First-principles data

Task: estimate the r²SCAN result for a Ga atom (neighbours O at 1.78, 1.86 and 1.90 Å; H at 1.60 Å; nearest metal Zn at 3.02 Å; 1.6 Å from the defect) at an O vacancy holding one H (charge +1; as H on metal; the missing O was bonded to 2 In and 2 Ga; nearest metals Ga at 1.9 Å, In at 2.2 Å, Ga at 2.6 Å, In at 2.8 Å and In at 3.5 Å) in melt-quenched amorphous InGaZnO4 (quench rate 270 K/ps) (remark: such values missed their lab check; a learned potential made the glass).
Answer: quadrupole coupling C_Q of ⁷¹Ga -25.2 MHz and field-gradient asymmetry η 0.53